Computed values

r²SCAN predicts that C14 FeBe2 (space group P63/mmc) has an electrons per atom (filled shells, Fe 3d) of 6.7 and a band centre from the Fermi level (filled shells, Fe 3d) of -2.52 eV.